First-principles data

Ca6Ga2O [P21/c]
functional: r2SCAN
G-modulus: 17.0 GPa
elastic modulus: 42.8 GPa
lateral contraction ratio ν: 0.26
mass density: 2.77 g/cm3
incompressibility K: 28.1 GPa
A^U: 1.1

Ba2DySbO6 [Fm-3m]
functional: r2SCAN
position of the highest-frequency peak in the oxygen NQR spectrum: 1.20 MHz

Y2Rh3Cu [R-3m]
functional: r2SCAN
E_f: -0.66 eV/atom

ScZrPt2Zn2 [P-3m1]
functional: r2SCAN
3d-projected local density of states at the Fermi level per eV per scandium atom: 0.68
4d-projected local density of states at the Fermi level per eV per zirconium atom: 0.92
5d-projected local density of states at the Fermi level per eV per platinum atom: 0.19
3d-projected local density of states at the Fermi level per eV per zinc atom: 0.008

Sc3ZnO [Cmcm]
functional: r2SCAN
minimum Sc–O interatomic distance: 2.25 angstrom
minimum Sc–Zn interatomic distance: 2.78 angstrom

MnZr2S4 [C2/m]
functional: r2SCAN
mean Bader atomic volume of manganese: 11.2 Å³
mean Bader atomic volume of zirconium: 13.1 Å³
mean Bader atomic volume of sulfur: 25.1 Å³

Sc2Se3 [P-31c]
functional: r2SCAN
G-modulus: 34.1 GPa
elastic modulus: 84.5 GPa
lateral contraction ratio ν: 0.24
mass density: 4.40 g/cm3
incompressibility K: 54.3 GPa
A^U: 0.02
experimental value: Sc2Se3 (Sc2S3 type, orthorhombic, Fddd): density 4.55 g/cm³ (298 K)

ordered IrGa0.25Al0.75 [P4/mmm]
functional: r2SCAN
plasma frequency: 4.30 eV
RMS Fermi velocity: 6.89 ×10⁵ m/s
electrical resistivity times electron MFP: 23.1 ×10⁻¹⁶ Ω m²
smallest principal plasma frequency: 4.21 eV
ωp,max: 4.35 eV
resistivity × MFP along the best axis: 22.6 ×10⁻¹⁶ Ω m²

Cu2MgSiSe2S2 [Fmm2]
functional: r2SCAN with spin–orbit coupling
magnitude of the valence-band spin splitting: 3 meV
valence-band spin-splitting strength αv: 0.10 eV Å
conduction-band spin splitting: 0.00 meV
conduction-band spin-splitting coefficient α: 0.11 eV Å

Na3Ga2RhO6 [C2/m]
functional: r2SCAN
E_f: -1.83 eV/atom

K2FeGeO4 [I-4]
functional: r2SCAN+U
minimum Ge–O interatomic distance: 1.77 angstrom
minimum Fe–O interatomic distance: 2.00 angstrom
minimum K–O interatomic distance: 2.64 angstrom

C8H14CaCl2N6O4 [P-1]
functional: r2SCAN+rVV10
mean Bader atomic volume of calcium: 12.2 Å³
mean Bader atomic volume of carbon: 7.9 Å³
mean Bader atomic volume of oxygen: 18.3 Å³
mean Bader atomic volume of nitrogen: 15.7 Å³
mean Bader atomic volume of hydrogen: 3.6 Å³
mean Bader atomic volume of chlorine: 34.7 Å³

CaZnIrO5 [C2/c]
functional: r2SCAN
pressure coefficient of the band gap dE_g/dP: 34.5 meV/GPa
computed band-gap deformation potential dE_g/d ln V: -2.83 eV
computed slope of the minimum direct gap vs. ln(V/V0): -2.55 eV
normalized volume derivative of the magnetic moment, (V/M)(dM/dV): 0.55
incompressibility K: 82.0 GPa

PdCu8 [I4/mmm]
functional: r2SCAN
4d orbital population per Pd atom (occupied states): 9.5
Pd 4d-band center vs. EF (occupied states): -3.18 eV
3d orbital population per Cu atom (occupied states): 9.8
Cu 3d-band center vs. EF (occupied states): -2.84 eV

V4AlC2As [P-6m2]
functional: r2SCAN
V/N: 11.8 Å³ per atom

Y6GeP2Se3 [C2/m]
functional: r2SCAN
G-modulus: 54.6 GPa
elastic modulus: 134 GPa
lateral contraction ratio ν: 0.23
mass density: 5.23 g/cm3
incompressibility K: 81.2 GPa
A^U: 0.57